mercury sulfide (HgS) [P42/mnm, tetragonal]; HSE06; theoretical max. energy gap near EF 0.498 eV; theoretical ε(lowest unoccupied) − ε(highest occupied) 0.498 eV [experimental value: HgS (P3121): band gap 2.1 eV (red form)]
zinc indium tin oxide (ZnIn2SnO6) [R3, rhombohedral]; mBEEF; theoretical max. energy gap near EF 1.942 eV; theoretical ε(lowest unoccupied) − ε(highest occupied) 1.942 eV